Simulation summary

We ran optB88-vdW on NbWSe₄ (space group Pmma, No. 51) and found that its volume is 22.0 Å³/atom. We ran DFT-PBEsol on the (001) surface of HgPb₂Br₄ (space group C2/m, No. 12) (slab thickness = 21.7 Å) and found that its surface energy is 0.16 J/m2. When germanium substituting for aluminum (GeAl) in ordered Mg₃Ga₀.₅Al₀.₅ (space group P4/mmm, No. 123) (substitution level 1/4) is calculated with DFT-HSE06, the density of states within about 0.4 eV of the Fermi level is 0.351 states/eV per atom. We ran r2SCAN+rVV10 on chlorine substituting for oxygen (ClO) (next to 1 Ni and 2 W) in wolframite nickel tungstate (substitution level 1/16) (remark: not the ground state) and found that its net spin moment of the cell is 7 μB and its largest spin moment on one atom is 1.617 μB. When vanadium substituting for silicon in chalcopyrite zinc silicon arsenide (space group I4̄2d, No. 122) (substitution level 1/8) is calculated with DFT-r2SCAN, the net spin moment of the cell is 1 μB and the largest spin moment on one atom is 1.218 μB. We ran PET-MAD-S 1.6 (machine-learned potential) on Hf3Ir2PdZnIn2 (space group Amm2) and found that its formation energy is -0.71 eV/atom. When a neutral germanium antisite on the nickel site (GeNi) (4-fold site) in Ca₂AuNi₃Ge₄ (space group P4̄m2, No. 115) (30-site supercell) is calculated with DFT-r2SCAN, the mean outward shift of the defect site's first shell of neighbours is 0.183 Å and the largest shift of a host atom is 0.188 Å. When tin substituting for lead (SnPb) (4-fold site) in Pb₇F₁₂Br₂ (space group P6̄, No. 174) (substitution level 1/14) is calculated with DFT-r2SCAN, the lattice constant a is 10.38 Å, the lattice constant c is 4.018 Å, the mean distance from the doped site to its 4 nearest neighbours is 2.225 Å and the change in volume per atom is 0.694 %.